At the DFT (PBEsol) level, a (010)-oriented surface of TiMoCo [Ima2, orthorhombic] (d_slab = 11.7 Å) shows a mean nearest-neighbour (NN) spacing of 2.439 angstrom, a distance between the top and bottom atomic planes of the slab of 10.33 angstrom and a shortest interatomic distance of 2.349 angstrom.